DFT results

Within r²SCAN+U, MoCrO3 (R-3) (at 300 K) is found to have a median free path (heat carriers) of 150 nm, a median speed (heat carriers) of 3.8 km/s and a median lifetime (heat carriers) of 32 ps.